When holes in Ga2AlSb3 (I-4m2) is calculated with r2SCAN+SOC (remark: The undoped crystal's own electrons and holes change the coefficient by 10 μV/K or more up to 10¹⁹ per cm³ at 900 K, and the second set's often at heavier doping and lower temperature too. Those values hang on the gap, and on giving electrons and holes the same relaxation time. r2SCAN usually makes a gap too narrow. HSE06 gives these bands a gap of 0.96 eV), the S at carrier concentration 1e+18 cm⁻³ and T = 600 K is 496 μV/K, the S at carrier concentration 1e+19 cm⁻³ and T = 600 K is 305 μV/K, the S at carrier concentration 1e+20 cm⁻³ and T = 600 K is 137 μV/K and the S at carrier concentration 1e+21 cm⁻³ and T = 600 K is 54 μV/K.
We ran HSE06+SOC on electrons in ZnTaO3F (P-1) and found that its S at carrier concentration 1e+18 cm⁻³ and T = 600 K is -717 μV/K, its S at carrier concentration 1e+19 cm⁻³ and T = 600 K is -519 μV/K, its S at carrier concentration 1e+20 cm⁻³ and T = 600 K is -322 μV/K and its S at carrier concentration 1e+21 cm⁻³ and T = 600 K is -135 μV/K.
When holes in Y4N2SeS2 (C2/m) is calculated with r2SCAN+SOC, the S at carrier concentration 1e+18 cm⁻³ and T = 600 K is 592 μV/K, the S at carrier concentration 1e+19 cm⁻³ and T = 600 K is 394 μV/K, the S at carrier concentration 1e+20 cm⁻³ and T = 600 K is 206 μV/K and the S at carrier concentration 1e+21 cm⁻³ and T = 600 K is 58 μV/K.
We ran r2SCAN+SOC on p-type conduction in YCu2InO4 (P-3m1) (remark: The undoped crystal's own electrons and holes change the coefficient by 10 μV/K or more up to 10¹⁸ per cm³ at 600 K and up to 10¹⁹ at 900 K, and the second set's often at heavier doping and lower temperature too. Those values, of which some even have their sign reversed, hang on the gap, and on giving electrons and holes the same relaxation time. r2SCAN usually makes a gap too narrow. HSE06 gives these bands a gap of 1.89 eV) and found that its S at carrier concentration 1e+18 cm⁻³ and T = 600 K is 832 μV/K, its S at carrier concentration 1e+19 cm⁻³ and T = 600 K is 659 μV/K, its S at carrier concentration 1e+20 cm⁻³ and T = 600 K is 461 μV/K and its S at carrier concentration 1e+21 cm⁻³ and T = 600 K is 261 μV/K.
When electrons as charge carriers in CsCa(N3)3·H2O (P-1) is calculated with r2SCAN+SOC, the S at carrier concentration 1e+18 cm⁻³ and T = 600 K is -695 μV/K, the S at carrier concentration 1e+19 cm⁻³ and T = 600 K is -496 μV/K, the S at carrier concentration 1e+20 cm⁻³ and T = 600 K is -297 μV/K and the S at carrier concentration 1e+21 cm⁻³ and T = 600 K is -96 μV/K.
When p-type conduction in La2AgCuO2S2 (P-4m2) is calculated with HSE06+SOC, the S at carrier concentration 1e+18 cm⁻³ and T = 600 K is 665 μV/K, the S at carrier concentration 1e+19 cm⁻³ and T = 600 K is 468 μV/K, the S at carrier concentration 1e+20 cm⁻³ and T = 600 K is 274 μV/K and the S at carrier concentration 1e+21 cm⁻³ and T = 600 K is 108 μV/K.
When p-type conduction in Cd5Te4Se (P3m1) is calculated with r2SCAN+SOC (remark: The undoped crystal's own electrons and holes change the coefficient by 10 μV/K or more up to 10¹⁹ per cm³ at 900 K, and the second set's often at heavier doping and lower temperature too. Those values hang on the gap, and on giving electrons and holes the same relaxation time. r2SCAN usually makes a gap too narrow. HSE06 gives these bands a gap of 0.89 eV), the S at carrier concentration 1e+18 cm⁻³ and T = 600 K is 453 μV/K, the S at carrier concentration 1e+19 cm⁻³ and T = 600 K is 274 μV/K, the S at carrier concentration 1e+20 cm⁻³ and T = 600 K is 147 μV/K and the S at carrier concentration 1e+21 cm⁻³ and T = 600 K is 59 μV/K.
When electrons as charge carriers in MgS2 (Pa-3) is calculated with HSE06+SOC, the S at carrier concentration 1e+18 cm⁻³ and T = 600 K is -734 μV/K, the S at carrier concentration 1e+19 cm⁻³ and T = 600 K is -536 μV/K, the S at carrier concentration 1e+20 cm⁻³ and T = 600 K is -340 μV/K and the S at carrier concentration 1e+21 cm⁻³ and T = 600 K is -156 μV/K.
When electrons as charge carriers in In7Te10 (R32) is calculated with r2SCAN+SOC (remark: The undoped crystal's own electrons and holes change the coefficient by 10 μV/K or more up to 10¹⁸ per cm³ at 900 K, and the second set's often at heavier doping and lower temperature too. Those values hang on the gap, and on giving electrons and holes the same relaxation time. r2SCAN usually makes a gap too narrow. In the DFT code and without spin-orbit coupling, HSE06 gives these bands a gap of 1.72 eV), the S at carrier concentration 1e+18 cm⁻³ and T = 600 K is -676 μV/K, the S at carrier concentration 1e+19 cm⁻³ and T = 600 K is -478 μV/K, the S at carrier concentration 1e+20 cm⁻³ and T = 600 K is -280 μV/K and the S at carrier concentration 1e+21 cm⁻³ and T = 600 K is -87 μV/K.
When holes in BaWO4 (P21/c) is calculated with r2SCAN+SOC (remark: The holes are so heavy that they may hop rather than move in bands, which the calculation assumes), the S at carrier concentration 1e+18 cm⁻³ and T = 600 K is 770 μV/K, the S at carrier concentration 1e+19 cm⁻³ and T = 600 K is 572 μV/K, the S at carrier concentration 1e+20 cm⁻³ and T = 600 K is 374 μV/K and the S at carrier concentration 1e+21 cm⁻³ and T = 600 K is 182 μV/K.
When electrons in Li2BaMg(PO4)2 (P-3) is calculated with r2SCAN+SOC, the S at carrier concentration 1e+18 cm⁻³ and T = 600 K is -546 μV/K, the S at carrier concentration 1e+19 cm⁻³ and T = 600 K is -354 μV/K, the S at carrier concentration 1e+20 cm⁻³ and T = 600 K is -201 μV/K and the S at carrier concentration 1e+21 cm⁻³ and T = 600 K is -113 μV/K.
When electrons as charge carriers in CdAl4As4Se (R3m) is calculated with r2SCAN+SOC, the S at carrier concentration 1e+18 cm⁻³ and T = 600 K is -569 μV/K, the S at carrier concentration 1e+19 cm⁻³ and T = 600 K is -372 μV/K, the S at carrier concentration 1e+20 cm⁻³ and T = 600 K is -186 μV/K and the S at carrier concentration 1e+21 cm⁻³ and T = 600 K is -53 μV/K.
We ran HSE06+SOC on electrons as charge carriers in BaZn(BO3)F (P-6) and found that its S at carrier concentration 1e+18 cm⁻³ and T = 600 K is -492 μV/K, its S at carrier concentration 1e+19 cm⁻³ and T = 600 K is -297 μV/K and its S at carrier concentration 1e+20 cm⁻³ and T = 600 K is -123 μV/K.
We ran r2SCAN+SOC on p-type conduction in Mg2ZnTe3 (Cc) and found that its S at carrier concentration 1e+18 cm⁻³ and T = 600 K is 614 μV/K, its S at carrier concentration 1e+19 cm⁻³ and T = 600 K is 417 μV/K, its S at carrier concentration 1e+20 cm⁻³ and T = 600 K is 226 μV/K and its S at carrier concentration 1e+21 cm⁻³ and T = 600 K is 79 μV/K.
When p-type conduction in Ag2SnGeS4 (Pmn2_1) is calculated with HSE06+SOC, the S at carrier concentration 1e+18 cm⁻³ and T = 600 K is 662 μV/K, the S at carrier concentration 1e+19 cm⁻³ and T = 600 K is 464 μV/K, the S at carrier concentration 1e+20 cm⁻³ and T = 600 K is 267 μV/K and the S at carrier concentration 1e+21 cm⁻³ and T = 600 K is 88 μV/K.
We ran HSE06+SOC on electrons in CdAlSbTe (R3m) and found that its S at carrier concentration 1e+18 cm⁻³ and T = 600 K is -334 μV/K, its S at carrier concentration 1e+19 cm⁻³ and T = 600 K is -188 μV/K and its S at carrier concentration 1e+20 cm⁻³ and T = 600 K is -148 μV/K.
When electrons in BaAl2Ge2 (Pnma) is calculated with HSE06+SOC, the S at carrier concentration 1e+18 cm⁻³ and T = 600 K is -25 μV/K, the S at carrier concentration 1e+19 cm⁻³ and T = 600 K is -30 μV/K, the S at carrier concentration 1e+20 cm⁻³ and T = 600 K is -66 μV/K and the S at carrier concentration 1e+21 cm⁻³ and T = 600 K is -31 μV/K.
We ran HSE06+SOC on p-type conduction in Li2O2 (dilithium peroxide) (P-6m2) and found that its S at carrier concentration 1e+18 cm⁻³ and T = 600 K is 773 μV/K, its S at carrier concentration 1e+19 cm⁻³ and T = 600 K is 575 μV/K, its S at carrier concentration 1e+20 cm⁻³ and T = 600 K is 378 μV/K and its S at carrier concentration 1e+21 cm⁻³ and T = 600 K is 191 μV/K.
When p-type conduction in Ba2ZrTaS6 (P2_1/c) is calculated with HSE06+SOC, the S at carrier concentration 1e+18 cm⁻³ and T = 600 K is -18 μV/K, the S at carrier concentration 1e+19 cm⁻³ and T = 600 K is -18 μV/K, the S at carrier concentration 1e+20 cm⁻³ and T = 600 K is -19 μV/K and the S at carrier concentration 1e+21 cm⁻³ and T = 600 K is -23 μV/K.
We ran r2SCAN+SOC on p-type conduction in Al4TiO8 (C2/m) (remark: The holes are so heavy that they may hop rather than move in bands, which the calculation assumes) and found that its S at carrier concentration 1e+18 cm⁻³ and T = 600 K is 806 μV/K, its S at carrier concentration 1e+19 cm⁻³ and T = 600 K is 608 μV/K, its S at carrier concentration 1e+20 cm⁻³ and T = 600 K is 410 μV/K and its S at carrier concentration 1e+21 cm⁻³ and T = 600 K is 213 μV/K.
When p-type conduction in Sc3IrO6 (R-3) is calculated with HSE06+SOC (remark: The holes are so heavy that they may hop rather than move in bands, which the calculation assumes), the S at carrier concentration 1e+18 cm⁻³ and T = 600 K is 820 μV/K, the S at carrier concentration 1e+19 cm⁻³ and T = 600 K is 622 μV/K, the S at carrier concentration 1e+20 cm⁻³ and T = 600 K is 423 μV/K and the S at carrier concentration 1e+21 cm⁻³ and T = 600 K is 221 μV/K.
We ran HSE06+SOC on electrons as charge carriers in Al2GeTe4 (I-4) and found that its S at carrier concentration 1e+18 cm⁻³ and T = 600 K is -581 μV/K, its S at carrier concentration 1e+19 cm⁻³ and T = 600 K is -386 μV/K, its S at carrier concentration 1e+20 cm⁻³ and T = 600 K is -200 μV/K and its S at carrier concentration 1e+21 cm⁻³ and T = 600 K is -79 μV/K.
When p-type conduction in Mg2AlTaN4 (Pmn2_1) is calculated with HSE06+SOC, the S at carrier concentration 1e+18 cm⁻³ and T = 600 K is 756 μV/K, the S at carrier concentration 1e+19 cm⁻³ and T = 600 K is 558 μV/K, the S at carrier concentration 1e+20 cm⁻³ and T = 600 K is 363 μV/K and the S at carrier concentration 1e+21 cm⁻³ and T = 600 K is 187 μV/K.
We ran r2SCAN+SOC on electrons in Cu9SbAs2S12 (I-42m) (remark: The undoped crystal's own electrons and holes change the coefficient by 10 μV/K or more up to 10²⁰ per cm³ at 300 K, up to 10²⁰ at 600 K and up to 10²¹ at 900 K, and the second set's often at heavier doping and lower temperature too. Those values, of which some even have their sign reversed, hang on the overlap, and on giving electrons and holes the same relaxation time. r2SCAN can close a real gap. HSE06 gives these bands a gap of 0.62 eV) and found that its S at carrier concentration 1e+18 cm⁻³ and T = 600 K is 32 μV/K, its S at carrier concentration 1e+19 cm⁻³ and T = 600 K is 28 μV/K, its S at carrier concentration 1e+20 cm⁻³ and T = 600 K is -11 μV/K and its S at carrier concentration 1e+21 cm⁻³ and T = 600 K is -66 μV/K.
We ran HSE06+SOC on p-type conduction in chalcopyrite zinc germanium diphosphide and found that its S at carrier concentration 1e+18 cm⁻³ and T = 600 K is 604 μV/K, its S at carrier concentration 1e+19 cm⁻³ and T = 600 K is 408 μV/K, its S at carrier concentration 1e+20 cm⁻³ and T = 600 K is 225 μV/K and its S at carrier concentration 1e+21 cm⁻³ and T = 600 K is 80 μV/K.
When electrons as charge carriers in cubic pyrochlore yttrium digermanate is calculated with r2SCAN+SOC, the S at carrier concentration 1e+18 cm⁻³ and T = 600 K is -446 μV/K, the S at carrier concentration 1e+19 cm⁻³ and T = 600 K is -253 μV/K and the S at carrier concentration 1e+20 cm⁻³ and T = 600 K is -93 μV/K.
We ran HSE06+SOC on electrons as charge carriers in BaZrO3 (barium zirconium oxide) (R-3c) and found that its S at carrier concentration 1e+18 cm⁻³ and T = 600 K is -628 μV/K, its S at carrier concentration 1e+19 cm⁻³ and T = 600 K is -430 μV/K, its S at carrier concentration 1e+20 cm⁻³ and T = 600 K is -241 μV/K and its S at carrier concentration 1e+21 cm⁻³ and T = 600 K is -92 μV/K.
We ran HSE06+SOC on electrons as charge carriers in Ge3Si13 (P1) and found that its S at carrier concentration 1e+18 cm⁻³ and T = 600 K is -589 μV/K, its S at carrier concentration 1e+19 cm⁻³ and T = 600 K is -391 μV/K, its S at carrier concentration 1e+20 cm⁻³ and T = 600 K is -202 μV/K and its S at carrier concentration 1e+21 cm⁻³ and T = 600 K is -70 μV/K.
When electrons in YCuMgTe3 (P21/m) is calculated with r2SCAN+SOC (remark: The undoped crystal's own electrons and holes change the coefficient by 10 μV/K or more up to 10¹⁸ per cm³ at 600 K and up to 10¹⁹ at 900 K, and the second set's often at heavier doping and lower temperature too. Those values hang on the gap, and on giving electrons and holes the same relaxation time. r2SCAN usually makes a gap too narrow. HSE06 gives these bands a gap of 0.88 eV), the S at carrier concentration 1e+18 cm⁻³ and T = 600 K is -440 μV/K, the S at carrier concentration 1e+19 cm⁻³ and T = 600 K is -294 μV/K, the S at carrier concentration 1e+20 cm⁻³ and T = 600 K is -124 μV/K and the S at carrier concentration 1e+21 cm⁻³ and T = 600 K is -56 μV/K.
We ran r2SCAN+SOC on electrons as charge carriers in MgInGaSe4 (I-4) and found that its S at carrier concentration 1e+18 cm⁻³ and T = 600 K is -388 μV/K, its S at carrier concentration 1e+19 cm⁻³ and T = 600 K is -200 μV/K and its S at carrier concentration 1e+20 cm⁻³ and T = 600 K is -66 μV/K.
We ran r2SCAN+SOC on electrons as charge carriers in RhAsTe (P2_13) (remark: The undoped crystal's own electrons and holes change the coefficient by 10 μV/K or more up to 10¹⁸ per cm³ at 600 K and up to 10²⁰ at 900 K, and the second set's often at heavier doping and lower temperature too. Those values, of which some even have their sign reversed, hang on the gap, and on giving electrons and holes the same relaxation time. r2SCAN usually makes a gap too narrow. HSE06 gives these bands a gap of 0.96 eV) and found that its S at carrier concentration 1e+18 cm⁻³ and T = 600 K is -328 μV/K, its S at carrier concentration 1e+19 cm⁻³ and T = 600 K is -545 μV/K, its S at carrier concentration 1e+20 cm⁻³ and T = 600 K is -355 μV/K and its S at carrier concentration 1e+21 cm⁻³ and T = 600 K is -166 μV/K.
We ran r2SCAN+SOC on holes in SrLaAlO4 (I4mm) and found that its S at carrier concentration 1e+18 cm⁻³ and T = 600 K is 795 μV/K, its S at carrier concentration 1e+19 cm⁻³ and T = 600 K is 596 μV/K, its S at carrier concentration 1e+20 cm⁻³ and T = 600 K is 399 μV/K and its S at carrier concentration 1e+21 cm⁻³ and T = 600 K is 206 μV/K.